Crystal, Space group, Case, Theory, Remark, Result
Mg2Al2Se4S, "P3m1, trigonal", -, rev-vdW-DF2, -, magnetization M 0.0 μB/atom
Sr6Nb2O11, "P1, triclinic", -, HSE, -, static ε_r 17
Sc4CS2, "Cmmm, orthorhombic", -, r²SCAN, -, magnetization M 0.0 μB/atom
Fe7Ni, "Im-3m, cubic", -, r²SCAN, -, magnetization M 2.5 μB/atom
HfTi2O6, "P42/mnm, tetragonal", -, r²SCAN, -, theoretical density 6.16 g/cm3; energy relative to competing phases 43 meV atom⁻¹; cohesive energy 7.09 eV atom⁻¹
Sr3TiRuO7, "I4mm, tetragonal", -, r²SCAN+U, -, incompressibility 158 GPa
Sc4Sb3Te, "Cmmm, orthorhombic", -, r²SCAN+rVV10, -, mean linear thermal expansion coefficient at room temperature within the full quasi-harmonic approximation (r2SCAN) 12.1 ppm/K; degree of cancellation of the positive thermal expansivity contribution by negative-γ phonon modes at room temperature (r2SCAN with dispersion correction) 1 %
La3Zn3Ge2SbO14, "P3, trigonal", -, DD-RSH-CAM with spin-orbit coupling, -, calculated DD-RSH-CAM minimum direct gap minus fundamental gap 0.03 eV
MgV2O5, Cmcm, (110) surface, r²SCAN+rVV10, -, E_surf 1.1 J/m^2
HfTe4, "P4/mcc, tetragonal", temperature: 800, HSE, "without scattering by electrons; metallic, and in good metals electrons carry most of the heat; the lattice part leaves out scattering by electrons, so may be too high", "lattice thermal conductivity (LTC) along the highest-LTC direction, HSE06-BTE, 800 K 1.79 W m-1 K-1; mean lattice contribution to the thermal conductivity at 800 K with all elements monoisotopic (Boltzmann equation, HSE06) 1.32 W m-1 K-1; lattice thermal conductivity along the a axis at 800 K from the Boltzmann transport equation with HSE06 1.08 W m-1 K-1; phononic thermal conductivity κ_ph parallel to the crystallographic b axis at 800 K from the BTE at the HSE06 level 1.08 W m-1 K-1; κ_L,c (800 K, BTE, HSE06) 1.79 W m-1 K-1"
ZrSn2, "Fddd, orthorhombic", -, "Eliashberg theory (on r²SCAN's linear response, with PBEsol's spin-orbit correction)", -, "γ (r2SCAN, with SOC correction if any) 2.94 mJ/(mol K²); anisotropic Migdal–Eliashberg critical temperature T_c (r²SCAN, SOC-corrected where applicable) 0.0 K; electron-phonon interaction constant λ 0.29; superconducting transition temperature from isotropic Eliashberg theory 0.0 K; r2SCAN λ⟨ω²⟩ with spin-orbit correction where applied 74 meV²; logarithmic moment ω_log of the Eliashberg spectral function at the r2SCAN level, after any spin-orbit correction 14.0 meV"
spinel MgV2O4, "Fd-3m, cubic", -, r²SCAN, -, calculated E_g^dir 0.60 eV